{"formula": "Co₃Ir₆Sc₂Zr", "sg": "C2/m, No. 12", "xc": "LDA", "remark": "doubtful: it includes the strain energy of another functional's geometry", "mixing energy relative to ZrIr₂Co and ScIr₂Co in the P4/mmm structure [meV/atom]": 22.62}